Computed values

* Pm-3m YAg(111)/R-3m Bi$_2$GeTe$_4$(0001) interface: r2SCAN+rVV10 (remark: this method failed a lab check: work of separation) ideal work of separation 2.40 J m-2
* Pm-3m PrMg(111)/Pm-3m YB$_6$(111) interface: r2SCAN+rVV10 ideal work of separation 2.34 J m-2, minimum interfacial distance 2.72 Å, work function of PrMg minus that of YB$_6$ -1.54 eV
* Fm-3m MgS(100) on Fm-3m AgBr(100): r2SCAN+rVV10 with HSE06 band edges ΔE$_v$ (MgS relative to AgBr) -0.757 eV, ΔE$_c$ (MgS relative to AgBr) 1.13 eV
* Fm-3m Ca(111) on F-43m BAs(111)B: r2SCAN+rVV10 with HSE06 band edges (remark: this method failed a lab check: a barrier's change between two metals on one substrate) electron injection barrier 0.496 eV, hole injection barrier 1.26 eV